Calculated properties

tungsten [Im-3m], under a constant hydrostatic pressure of 4 GPa, in tension along [100], other stresses relaxed, stress and strain counted from the hydrostatic state | r2SCAN | ΔV/V0 at 15% tensile strain 5.0 % | ΔV/V0 at 17.5% tensile strain 5.3 % | ΔV/V0 at 20% tensile strain 5.2 %
titanium mononitride [Fm-3m], under a constant hydrostatic tension of 2 GPa, in tension along [111], other stresses relaxed, stress and strain counted from the hydrostatic state | r2SCAN (remark: past the first instability in r2SCAN) | ΔV/V0 at 45% tensile strain 34.5 % | ΔV/V0 at 47.5% tensile strain 35.8 %
aluminum nitride [P63mc], periodically ordered alloy containing 1 Sc_Al per 8 Al lattice sites, wurtzite structure, neutral Al7ScN8 cell of symmetry P3m1, in tension along [0001], other stresses relaxed | r2SCAN | ΔV/V0 at 1% tensile strain 0.5 % | ΔV/V0 at 2.5% tensile strain 1.4 % | ΔV/V0 at 5% tensile strain 2.9 % | ΔV/V0 at 7.5% tensile strain 4.6 % | ΔV/V0 at 10% tensile strain 6.4 % | ΔV/V0 at 12.5% tensile strain 8.4 %
copper [Fm-3m], under a constant hydrostatic pressure of 8 GPa, in tension along [111], other stresses relaxed, stress and strain counted from the hydrostatic state | r2SCAN (remark: past the first instability in r2SCAN) | ΔV/V0 at 27.5% tensile strain 18.5 % | ΔV/V0 at 30% tensile strain 20.3 %
tantalum mononitride [P-6m2], WC-type structure, under a constant hydrostatic pressure of 8 GPa, in tension along [2-1-10], other stresses relaxed, stress and strain counted from the hydrostatic state | r2SCAN | ΔV/V0 at 1% tensile strain 0.6 % | ΔV/V0 at 2.5% tensile strain 1.4 % | ΔV/V0 at 5% tensile strain 2.9 % | ΔV/V0 at 7.5% tensile strain 4.3 % | ΔV/V0 at 10% tensile strain 5.7 % | ΔV/V0 at 12.5% tensile strain 7.1 %
GaAs [F-43m], ordered alloy with P on 1 of 8 As sites, neutral Ga8As7P cell of symmetry F-43m, in tension along [111], other stresses relaxed | r2SCAN | ΔV/V0 at 15% tensile strain 12.0 % | ΔV/V0 at 17.5% tensile strain 14.4 %
titanium disilicide [Fddd], C54 structure, axes b < a < c, in tension along [100], other stresses relaxed | r2SCAN | ΔV/V0 at 11.2% tensile strain 10.1 % | ΔV/V0 at 11.6% tensile strain 10.4 % | ΔV/V0 at 11.9% tensile strain 10.6 % | ΔV/V0 at 12.2% tensile strain 10.9 % | ΔV/V0 at 12.5% tensile strain 11.1 %
BN [F-43m], in tension along [100], other stresses relaxed | r2SCAN | ΔV/V0 at 1% tensile strain 0.7 % | ΔV/V0 at 2.5% tensile strain 1.7 % | ΔV/V0 at 5% tensile strain 3.5 % | ΔV/V0 at 7.5% tensile strain 5.5 % | ΔV/V0 at 10% tensile strain 7.6 % | ΔV/V0 at 12.5% tensile strain 9.8 %
palladium [Fm-3m], in shear on (111) along [1-10], other stresses relaxed | r2SCAN (remark: a lower, probably false magnetic state was set aside) | relative volume change at 1.4% shear strain 0.0 % | relative volume change at 3.5% shear strain 0.0 % | relative volume change at 7% shear strain 0.1 % | relative volume change at 7.9% shear strain 0.2 % | relative volume change at 8.8% shear strain 0.2 % | relative volume change at 10.5% shear strain 0.3 %
nickel monoaluminide [Pm-3m], in shear on (110) along [001], other stresses relaxed | r2SCAN (remark: past the first instability in r2SCAN) | relative volume change at 21% shear strain 3.2 % | relative volume change at 24.5% shear strain 4.1 % | relative volume change at 28% shear strain 5.0 % | relative volume change at 31.5% shear strain 6.0 %
rhodium metal [Fm-3m], in tension along [110], other stresses relaxed | r2SCAN | ΔV/V0 at 1% tensile strain 0.5 % | ΔV/V0 at 2.5% tensile strain 1.3 % | ΔV/V0 at 5% tensile strain 2.4 % | ΔV/V0 at 7.5% tensile strain 3.3 % | ΔV/V0 at 8.8% tensile strain 3.6 % | ΔV/V0 at 10% tensile strain 3.9 %
aluminum [Fm-3m], under a constant hydrostatic pressure of 4 GPa, in shear on (111) along [11-2], other stresses relaxed, stress and strain counted from the hydrostatic state | r2SCAN | relative volume change at 1.4% shear strain 0.0 % | relative volume change at 3.5% shear strain 0.1 % | relative volume change at 7% shear strain 0.3 % | relative volume change at 10.5% shear strain 0.6 % | relative volume change at 14% shear strain 1.0 %
gallium(III) nitride [P63mc], periodically ordered alloy containing 1 In_Ga per 6 Ga lattice sites, wurtzite structure, neutral Ga5InN6 cell of symmetry P31m, in shear on (10-10) along [-12-10], other stresses relaxed | r2SCAN | relative volume change at 1.4% shear strain 0.0 % | relative volume change at 3.5% shear strain 0.0 % | relative volume change at 7% shear strain -0.1 % | relative volume change at 10.5% shear strain -0.3 % | relative volume change at 14% shear strain -0.5 % | relative volume change at 17.5% shear strain -0.9 %
carbon [Fd-3m], under a constant hydrostatic pressure of 8 GPa, in tension along [111], other stresses relaxed, stress and strain counted from the hydrostatic state | r2SCAN | ΔV/V0 at 13.2% tensile strain 12.0 % | ΔV/V0 at 13.8% tensile strain 12.4 % | ΔV/V0 at 14.4% tensile strain 13.0 % | ΔV/V0 at 15% tensile strain 13.4 %
tungsten disilicide [I4/mmm], C11b structure, under a constant hydrostatic pressure of 8 GPa, in tension along [100], other stresses relaxed, stress and strain counted from the hydrostatic state | r2SCAN | ΔV/V0 at 1% tensile strain 0.6 % | ΔV/V0 at 2.5% tensile strain 1.5 % | ΔV/V0 at 5% tensile strain 3.0 % | ΔV/V0 at 7.5% tensile strain 4.5 % | ΔV/V0 at 10% tensile strain 5.9 % | ΔV/V0 at 12.5% tensile strain 7.4 %
nickel monosilicide [Pnma], MnP-type structure, axes b < a < c, in shear on (010) along [100], other stresses relaxed | r2SCAN | relative volume change at 16.4% shear strain 1.7 % | relative volume change at 17.5% shear strain 1.8 % | relative volume change at 18.4% shear strain 1.6 % | relative volume change at 19.2% shear strain -2.2 % | relative volume change at 21% shear strain -2.1 %
silicon [Fd-3m], in uniaxial strain normal to (111), lateral lattice held | r2SCAN | ΔV/V0 at 18% tensile strain 18.0 % | ΔV/V0 at 21% tensile strain 21.0 %
ZnO [P63mc], wurtzite structure, in shear on (10-10) along [-12-10], other stresses relaxed | r2SCAN | relative volume change at 21% shear strain -2.8 % | relative volume change at 24.5% shear strain -3.9 % | relative volume change at 26.2% shear strain -4.5 % | relative volume change at 28% shear strain -5.2 %
hafnia [P21/c], baddeleyite structure, axes a < b < c, β = 100°, in shear on (011) along [-100], other stresses relaxed | r2SCAN | relative volume change at 1.4% shear strain 0.2 % | relative volume change at 3.5% shear strain 0.4 % | relative volume change at 7% shear strain 0.7 % | relative volume change at 10.5% shear strain 0.9 % | relative volume change at 14% shear strain 1.2 % | relative volume change at 15.8% shear strain 1.3 %
Ir [Fm-3m], under a constant hydrostatic pressure of 4 GPa, in tension along [100], other stresses relaxed, stress and strain counted from the hydrostatic state | r2SCAN (remark: past the first instability in r2SCAN) | ΔV/V0 at 12.5% tensile strain 6.2 % | ΔV/V0 at 15% tensile strain 7.4 % | ΔV/V0 at 17.5% tensile strain 8.6 % | ΔV/V0 at 20% tensile strain 9.8 % | ΔV/V0 at 22.5% tensile strain 11.0 % | ΔV/V0 at 25% tensile strain 12.3 %
tantalum metal [Im-3m], in uniaxial strain normal to (111), lateral lattice held | r2SCAN | ΔV/V0 at 18% tensile strain 18.0 % | ΔV/V0 at 21% tensile strain 21.0 % | ΔV/V0 at 24% tensile strain 24.0 %
silicon dioxide [P3121], α-quartz structure, in biaxial tension in (0001), equal strains in the plane, free along its normal | r2SCAN | dilatation (V − V0)/V0 at ε_biaxial = 6.2% 11.0 % | dilatation (V − V0)/V0 at ε_biaxial = 6.5% 11.2 % | dilatation (V − V0)/V0 at ε_biaxial = 7% 11.4 % | dilatation (V − V0)/V0 at ε_biaxial = 8% 12.0 % | dilatation (V − V0)/V0 at ε_biaxial = 10% 13.0 % | dilatation (V − V0)/V0 at ε_biaxial = 12% 13.6 %
germanium monotelluride [R3m], polar rhombohedral structure, in tension along [10-10], other stresses relaxed | r2SCAN | ΔV/V0 at 1% tensile strain 0.3 % | ΔV/V0 at 1.75% tensile strain 0.4 % | ΔV/V0 at 2.1% tensile strain 0.6 %
cobalt disilicide [Fm-3m], fluorite-type structure, in tension along [111], other stresses relaxed | r2SCAN (remark: the structure may change to another form before the highest stress) | ΔV/V0 at 22.5% tensile strain 10.5 %